Formula; Symmetry; System; Theory; Remark; Result
In4AuAgYb2; Amm2; [010] axis strained uniaxially by +1.5%; HSE06; doubtful; density of states within about 0.2 eV of the Fermi energy 0.251 states/eV per atom
ordered W0.5Mo0.5; Fd-3m; -; LDA; -; "density of states within about 0.2 eV of the Fermi energy 0.548 states/eV per atom; Voigt–Reuss–Hill shear modulus 143.2 GPa; polycrystalline Young's modulus (Hill) 373.8 GPa; c11 549.3 GPa; c12 205.5 GPa; c44 126.7 GPa"
Ni3Sb4; C2/m; P = 7.5 GPa; optB88-vdW; -; density of states within about 0.2 eV of the Fermi energy 0.481 states/eV per atom
SnInNiPd; P4mm; uniaxial [001] strain of -3.6%, laterally clamped; vdW-DF2; -; "density of states within about 0.2 eV of the Fermi energy 0.445 states/eV per atom; mean Fermi velocity ⟨v_F⟩ 6.405 10⁵ m/s"
ordered CdSnS0.5Te1.5; P4mm; cell parameters taken from Pb2Sn2STe3; PBEsol; -; density of states within about 0.2 eV of the Fermi energy 0.274 states/eV per atom
MgGeSi2N4; I-4; -; PBEsol; -; density of states within about 0.2 eV of the Fermi energy 0.083 states/eV per atom
MoCr6Nb; P4/mmm; -; AM05; -; density of states within about 0.2 eV of the Fermi energy 0.540 states/eV per atom
Al5Cu2NiCoRu; Amm2; uniaxial [001] strain of -3.6%, laterally clamped; r²SCAN; -; "density of states within about 0.2 eV of the Fermi energy 0.237 states/eV per atom; DOS spin polarization near E_F 9.06 %; max. atomic spin moment m_s 0.632 Bohr magnetons"